First-principles data

Calculations on PtRu (C2/m) with PBEsol yield an average nearest-neighbor distance around Ru (CN = 12) of 2.712 Å and an average nearest-neighbor distance around Pt (CN = 12) of 2.723 Å. With PBE, we obtain for RuCoWZr₃Si₃ (Pm) an average nearest-neighbor distance around Ru (CN = 12) of 2.824 Å and an average nearest-neighbor distance around Co (CN = 12) of 2.804 Å.